Calculated properties

Q: What does r2SCAN meta-GGA give for hexagonal Hf2TiN (P63/mmc)?
A: The E_form is -0.96 eV atom⁻¹.

Q: What does r2SCAN meta-GGA give for TiMoN2 (P63/mmc)?
A: The density is 7.30 g/cc, the energy relative to competing phases is 113 meV per atom, the cohesion energy is 6.10 eV atom⁻¹ and the N(E_F) is 0.46 per eV per atom.